First-principles data

| crystal | case | method | remark | average bond length for the stretching mode [Å] |
|---|---|---|---|---|
| otherwise H-covered Si(110) | band of the antisymmetric Si-H stretch of SiH3 bonded to Ge (one mode per cell) at the reacting site after the step Si2H6(g) → SiH3* + SiH3* (at two bonded surface atoms (bare Si and bare Ge)), 1.3 nm² cell | rev-vdW-DF2 | the product may have lower forms | 1.498 |